DFT results

PBEsol predicts that Al₂CuRh (P4/mmm) has a lowest optical phonon frequency at Γ (imaginary shown as negative) of 134.7 cm-1.
PET-OMAD-S (machine-learned potential) predicts that Ca5Mg4Al (P4/mmm) has a lowest optical phonon frequency at Γ (imaginary shown as negative) of 61.70 cm-1.
PBEsol gives ZnPb₃Se₃Te (Pmm2) a lowest optical phonon frequency at Γ (imaginary shown as negative) of -33.76 cm-1.
MACE-MPA-0 (machine-learned potential) predicts that Ga₅AsSe₄ (Immm) has a lowest optical phonon frequency at Γ (imaginary shown as negative) of 52.52 cm-1.
rev-vdW-DF2 predicts that gray As (R-3m) has a lowest optical phonon frequency at Γ (imaginary shown as negative) of 170.5 cm-1.
PBEsol gives SbInO₃ (Cm) (remark: doubtful: it relaxed to a cell whose proportions differ from the given one's by over 8%) a lowest optical phonon frequency at Γ (imaginary shown as negative) of 125.3 cm-1, a relative permittivity ε_r (electronic contribution, averaged over directions) of 4.492, an onset energy of strong light absorption (abs. coeff. 10/μm) of 3.707 eV, a reflectance R at λ = 589 nm of 15.71 %, a RI at 589 nm of 2.313 and an extinction coefficient k at 589 nm of 0.000.
r²SCAN+D3(BJ) gives C₁₄H₉I (Pnma) (at 6 GPa) a lowest optical phonon frequency at Γ (imaginary shown as negative) of 19.79 cm-1.
PBEsol gives UGeO₄ (I4₁/amd) a lowest optical phonon frequency at Γ (imaginary shown as negative) of 88.21 cm-1.
PET-OMat-S (machine-learned potential) gives ZrCoAs (P4/nmm) a lowest optical phonon frequency at Γ (imaginary shown as negative) of 42.04 cm-1.
HSE06 predicts that PtAg2Sn4 (C2/m) has a lowest optical phonon frequency at Γ (imaginary shown as negative) of 50.16 cm-1.
SevenNet-0 (machine-learned potential) predicts that Cd₃AuSr₄ (Pmm2) has a lowest optical phonon frequency at Γ (imaginary shown as negative) of 25.70 cm-1.
MACE-MPA-0 (machine-learned potential) gives Li₂SiTe₃ (Imm2) a lowest optical phonon frequency at Γ (imaginary shown as negative) of 36.38 cm-1.
PET-MAD-S 1.6 (machine-learned potential) gives ZnCdK₂F₆ (Fm-3m) a lowest optical phonon frequency at Γ (imaginary shown as negative) of -69.58 cm-1.
PET-OMAD-S (machine-learned potential) gives Al₄Na₄As₃P (P1) a lowest optical phonon frequency at Γ (imaginary shown as negative) of 55.85 cm-1.
PET-MAD-S 1.6 (machine-learned potential) predicts that Y₂Sb (P4/nmm) has a lowest optical phonon frequency at Γ (imaginary shown as negative) of 74.45 cm-1.
PET-OMat-S (machine-learned potential) predicts that Mn₂Mg₂S₃Se (R3m) (remark: not the ground state) has a lowest optical phonon frequency at Γ (imaginary shown as negative) of 41.83 cm-1.
rVV10 predicts that CSe₂ (P4₂/mnm) (at 4.5 GPa) has a lowest optical phonon frequency at Γ (imaginary shown as negative) of 56.04 cm-1.
PBEsol predicts that TiFr₂H₆ (P-3m1) has a lowest optical phonon frequency at Γ (imaginary shown as negative) of -742.9 cm-1.
LDA predicts that ZnHgCdTe₃ (P3m1) has a lowest optical phonon frequency at Γ (imaginary shown as negative) of 22.41 cm-1.
HSE06+D3(BJ) predicts that C17H10FN3O2 (P-1) (at 1.5 GPa) has a lowest optical phonon frequency at Γ (imaginary shown as negative) of 37.30 cm-1.
rev-vdW-DF2 gives SnCaI₄ (C2/m) a lowest optical phonon frequency at Γ (imaginary shown as negative) of 32.67 cm-1.
SevenNet-l3i5 (machine-learned potential) predicts that MgSrF₄ (I4₁/a) has a lowest optical phonon frequency at Γ (imaginary shown as negative) of 80.38 cm-1.
MACE-MPA-0 (machine-learned potential) predicts that Ga₂ZnIr₂Co₂Mn (P4mm) has a lowest optical phonon frequency at Γ (imaginary shown as negative) of 93.58 cm-1.
HSE06 predicts that Mn2Hf2CSi2 (I4/mmm) (remark: doubtful) has a lowest optical phonon frequency at Γ (imaginary shown as negative) of 98.50 cm-1.
PET-MAD-S 1.6 (machine-learned potential) gives Ag₂LiPSe₄ (I-4) a lowest optical phonon frequency at Γ (imaginary shown as negative) of 21.06 cm-1.
PET-MAD-S 1.6+D3(BJ) (machine-learned potential) predicts that Cu₂KRb₃As₂ (Pm) has a lowest optical phonon frequency at Γ (imaginary shown as negative) of 55.43 cm-1.
PBEsol predicts that HfAg₂Cs₂Se₄ (C222) has a lowest optical phonon frequency at Γ (imaginary shown as negative) of 31.96 cm-1, a relative permittivity ε_r (electronic contribution, averaged over directions) of 5.341 and a directionally averaged long-wavelength refractive index of 2.311.
PBEsol gives Ga2Al2PSb3 (C2) a lowest optical phonon frequency at Γ (imaginary shown as negative) of 62.41 cm-1.
PET-OMat-S (machine-learned potential) predicts that HgPbZn8Se6Te4 (C2) has a lowest optical phonon frequency at Γ (imaginary shown as negative) of 17.74 cm-1.
optB88-vdW gives Al₃AsSeS₂ (Cm) a lowest optical phonon frequency at Γ (imaginary shown as negative) of -264.5 cm-1.
MACE-MPA-0 (machine-learned potential) predicts that CeInOSe2 (P4/nmm) has a lowest optical phonon frequency at Γ (imaginary shown as negative) of 31.46 cm-1.
PET-MAD-S 1.6 (machine-learned potential) predicts that HgPb₃S₂Se₂ (R3m) has a lowest optical phonon frequency at Γ (imaginary shown as negative) of 29.68 cm-1.